Computed values

formula; space group; functional; remark; magnetic moment [μB per atom]
CuNbN2; R-3m, no. 166; r2SCAN+rVV10; -; 0.00
GaNbWS5; P3, no. 143; r2SCAN+rVV10; the magnetic order is undecided; 0.01
Li3IrH6; P-31m, no. 162; HSEsol; -; 0.00
MgAlPO; Pnma; r2SCAN+rVV10; -; 0.00